DFT results

monoclinic hafnium oxide (P2₁/c), N incorporated on the O sublattice paired with the F interstitial (N_O–Fᵢ), charge -1, spin 1/2, on the O site with 3 Hf at a mean 2.08 Å, about C1 symmetry, nucleus: Hf with 6 O at 2.07 to 2.31 Å, 1 N at 2.10 Å and 1 F at 2.25 Å, 2.1 Å from the atom with the most spin
functional: r2SCAN on HSE06 geometries
remark: this charge is never the stable one
local spin population from Voronoi analysis: 0.005 electrons